Simulation summary

Task: estimate the ωB97M-V//ωB97X-D3(BJ) result for gaseous MoO2F⁻ (anion of: fluorodioxomolybdenum).
Answer: 2S+1 (ground state) 1

Task: estimate the HSE result for a trivalent silicon defect bonded to two Si atoms and one O atom near the interface of La-doped HfO2/SiO2 on Si(001) (depth 0.5 Å in the Si, upper (001) face against SiO2, interface 1) (remark: one site in one model; this method missed its lab check).
Answer: isotropic HFCC (29Si) of the atom with the largest spin population, charge state 0 -461.4 MHz

Task: estimate the r²SCAN result for an O atom (bonded to 1 In, 1 Ga and 2 Zn; 3.37 Å from the defect) at interstitial H (charge -1; as a hydroxyl; nearest metals Ga at 2.3 Å, Zn at 2.5 Å, In at 2.7 Å, In at 2.8 Å and Zn at 2.8 Å) in amorphous In-Ga-Zn oxide (In:Ga:Zn = 2:1:1) (remark: such values missed their lab check; a learned potential made the glass; it may ionize in a larger cell; metals trap two of the electrons, and in HSE06 such forms are almost never as stable as charge +1; includes a lasting rearrangement of the glass; the sign means little, as η is near 1).
Answer: ¹⁷O quadrupole coupling constant (C_Q) 0.99 MHz and EFG asymmetry parameter η 0.92

Q: What does r2SCAN + T-matrix and Boltzmann transport give for Sb on the Si site (Sb_Si) in β-Si3N4 in P63/m (charge state -1, off-site Sb (interstitial–vacancy-like), free-carrier scattering neglected, defect concentration 1×10²⁰ cm⁻³) (remark: this method missed its lab check on dopants that give free carriers; this method makes the pure crystal's conductivity far too high)?
A: The mean phonon-defect scattering rate at 2 THz (mass perturbation only) is 1.9 ns⁻¹, the mean phonon-defect scattering rate at 3 THz (mass perturbation only) is 19 ns⁻¹, the mean phonon-defect scattering rate at 4 THz (mass perturbation only) is 76 ns⁻¹, the mean phonon-defect scattering rate at 6 THz (mass perturbation only) is 190 ns⁻¹, the mean phonon-defect scattering rate at 8 THz (mass perturbation only) is 90 ns⁻¹ and the mean phonon-defect scattering rate at 12 THz (mass perturbation only) is 66 ns⁻¹.

Q: What does scalar-relativistic Hartree-Fock give for the Co + Cd system (two neutral atoms in free space) (lowest-energy electronic solution found, head-on encounter, energy as E_CM) (remark: not checked against measurements)?
A: The classical turning point at 3000 eV is 0.438 angstrom.

Task: estimate the transition-state theory on optB88-vdW//r2SCAN+rVV10 result for the reaction MoCl5 → MoCl4* + Cl* at a full inhibitor layer of aniline (bound by aniline → C6H6N* + H*; 2.7 per nm²) on clean NiSi(010) facet (space group No. 62 in the Pnma setting, shortest lattice vector b) (1.13 nm² surface unit cell, gas-phase pressure of 10 Pa) (remark: not checked against measurements; an unconfirmed saddle; the slab has a lower form; with estimated vibrations).
Answer: Arrhenius activation energy referenced to the adsorbed state at 400 °C 0.38 eV, lg(k/s⁻¹) for the reaction starting from the adsorbed state, 400 °C 10.4, log10 of the reverse rate constant in s⁻¹ at 400 °C 10.8 and log₁₀ of the forward reaction rate per surface site (s⁻¹) at 400 °C, back reaction ignored 4.1

Q: What does transition-state theory on r2SCAN+rVV10 give for HfCl4 adsorbed on a full inhibitor layer of acetylacetone (enol) (bound by Hacac + OH* → C5H7O2* + H2O; 2.0 per nm²), less one molecule per cell, on non-crystalline TiO2 with 4.1 surface OH groups per square nanometer (simulation cell cross-section 1.46 nm²) (remark: not checked against measurements; a better pose may have been missed; one patch of a glass that a learned potential made; with estimated vibrations)?
A: The activation energy of non-dissociative desorption at 250 °C (Arrhenius) is 1.69 eV, the log10(ν_des / s⁻¹) for desorption of the intact molecule at 250 °C is 18.0, the log10 of the molecular desorption rate constant in s⁻¹ at 150 °C is -2.1, the log10 of the molecular desorption rate constant in s⁻¹ at 250 °C is 1.7 and the log10 of the molecular desorption rate constant in s⁻¹ at 350 °C is 4.3.

Task: estimate the r²SCAN result for the C interstitial (C_i) in monoclinic Ga2O3 (N↑ − N↓ equivalent to 0 μB at q = +4 and 1 μB at q = +3) (remark: one charge is never the lowest (negative U); such values missed their lab check).
Answer: Franck–Condon energy E_FC in final charge state +4, from the ground-state geometry of initial charge state +3 2.09 eV, electron–phonon coupling strength (Huang–Rhys factor) in charge state +4, from the geometry of charge state +3 45, effective phonon energy at charge +4, +4/+3 configuration coordinate 43 meV and effective phonon energy at charge +3, +4/+3 configuration coordinate 46 meV